First-principles data

Crystal, Space group, Functional, Result
K2B12H12 (potassium closo-dodecaborate), #202, evGW0, calculated bandgap 8.47 eV
orthorhombic MnCoSi, Pnma, r²SCAN, formation energy from the elements -0.46 eV/atom
Au2 Mn6 Sn1, #139, r²SCAN, density ρ 9.54 g/cc; cohesive energy 3.49 eV/atom; electronic density of states at the Fermi level N(EF) 0.325 per eV per atom
Bi1 Se3 Y1, #160, HSE, calculated bandgap 1.57 eV
Cu4ScO8, I-4, r²SCAN, net magnetization 0.08 μB per atom
Al2 O8 P1 V1, #154, r²SCAN+U, density ρ 2.61 g/cc; energy above the convex hull of competing phases 21 meV atom⁻¹
Ir1 Si1 Ta1, #216, HSE, calculated bandgap 1.45 eV
Ba3BiN, P63/mmc, r²SCAN, calculated smallest valence-to-conduction band separation at the same k-point 1.13 eV
Au1 Ga1 Ti1, #187, r²SCAN, largest atomic magnetic moment 0.55 Bohr magnetons; magnetization 0.00 T; magnitude of the spin polarisation of the Fermi-level density of states 0.0 %; energy by which FM order is favored over the best competing order -10 meV per magnetic atom
La2PdPtBi2, R3m, HSE06 with spin-orbit coupling, HSE06 band gap reduction due to spin-orbit coupling 0.21 eV
F3 O3 P1 Sr2, #1, HSE, calculated bandgap 7.16 eV
Tl2La2Ti3O10, C2/m, r²SCAN, G-modulus 28 GPa; Young's modulus E 74 GPa